A gold atom occupying a hafnium lattice site in monoclinic HfO₂ (charge +2, spin 1/2, about C1 symmetry, nucleus: Au with 6 O at 1.96 to 2.07 Å, part of the defect, 2.86 Å from the atom with the most spin) was studied in r²SCAN on HSE06 geometries (remark: transition-metal guests' couplings missed their lab check), where its isotropic part of the ¹⁹⁷Au hyperfine tensor equals -3.16 MHz and its ¹⁹⁷Au anisotropic hyperfine coupling b (A∥ = a + 2b) equals 0.09 MHz.

Au on Si's site in diamond cubic Si (Fd-3m) (charge 0, spin 1/2, about C1 symmetry, nucleus: Au with 4 Si at 2.38 to 2.44 Å, part of the defect, 2.44 Å from the atom with the most spin) was studied in HSE (remark: transition-metal guests' couplings missed their lab check; not the lowest state that a search found; the ground state is unsure; the orbital term is left out, and may be large), where its isotropic part of the ¹⁹⁷Au hyperfine tensor equals -43.4 MHz and its ¹⁹⁷Au anisotropic hyperfine coupling b (A∥ = a + 2b) equals -18.6 MHz.

A gold atom occupying a gallium lattice site in InGaZnO₄ (P2/m, #10) (Ga and Zn ordered in rows, charge +1, spin 1/2, about Cs symmetry, nucleus: Au with 5 O at 1.98 to 2.24 Å, part of the defect, 2.24 Å from the atom with the most spin) was studied in HSE (remark: transition-metal guests' couplings missed their lab check; the orbital term is left out, and may be large), where its isotropic part of the ¹⁹⁷Au hyperfine tensor equals -24.9 MHz and its ¹⁹⁷Au anisotropic hyperfine coupling b (A∥ = a + 2b) equals 13.0 MHz.

Within HSE, a gold atom occupying a zinc lattice site in B4 ZnO (charge +2, spin 1/2, about Cs symmetry, nucleus: Au with 5 O at 2.01 to 2.31 Å, part of the defect, 2.31 Å from the atom with the most spin) (remark: transition-metal guests' couplings missed their lab check; the orbital term is left out, and may be large) is found to have an isotropic part of the ¹⁹⁷Au hyperfine tensor of -24.1 MHz and a ¹⁹⁷Au anisotropic hyperfine coupling b (A∥ = a + 2b) of 10.9 MHz.

The gold interstitial in β-Si₃N₄ (P6₃/m, #176) (charge 0, spin 1/2, about C3h symmetry, nucleus: Au with 9 N at 2.54 to 2.88 Å and 3 Si at 2.70 Å, part of the defect and with the most spin) was studied in r²SCAN on HSE06 geometries (remark: transition-metal guests' couplings missed their lab check), where its isotropic part of the ¹⁹⁷Au hyperfine tensor equals 2630 MHz and its ¹⁹⁷Au anisotropic hyperfine coupling b (A∥ = a + 2b) equals 0.88 MHz.